Computed values

cubic Cs₂GeBr₆ [Fm3̄m], neutral Br on the Ge site, 36-atom supercell by r2SCAN => M_tot per cell 1 μ_B, maximum local spin moment 0.351 μ_B
trigonal MgPb₂S₂Se [P3̄m1], neutral Pb on the S site, 24-atom supercell by HLE17 => M_tot per cell 1.995 μ_B, maximum local spin moment 0.496 μ_B
monoclinic SrBi₂O₄ [C2/m], Na replacing Sr, substituted fraction x = 1/4 by r2SCAN+D3(BJ)-ATM => M_tot per cell 1 μ_B, maximum local spin moment 0.438 μ_B
hexagonal Y₂NiGe₃ [P6/mmm], Fe replacing Ni, substituted fraction x = 1/4 by PBEsol (remark: doubtful) => M_tot per cell 1.265 μ_B
orthorhombic SnGeO₄ [Cmmm], As replacing O (next to 2 Ge and 1 Sn), substituted fraction x = 1/16 by r2SCAN+D3(BJ) => M_tot per cell 1 μ_B, maximum local spin moment 0.442 μ_B
trirutile ZnTa₂O₆, Ca replacing Ta, substituted fraction x = 1/8 by PBEsol (remark: doubtful: the moment doesn't fit the electron count, so bands are partly filled on this k-mesh) => M_tot per cell 2.058 μ_B, maximum local spin moment 0.329 μ_B
monoclinic Mg₃Zn₄O₇ [C2/m], neutral Zn vacancy (site 2 of 2), 28-atom supercell by DD-RSH-CAM => M_tot per cell 2 μ_B
trigonal Ga₃Al₅N₇P [P3m1], Cd replacing Al (site 1 of 5), substituted fraction x = 1/15 by HSE06 (remark: doubtful) => M_tot per cell 0.000 μ_B, maximum local spin moment 0.000 μ_B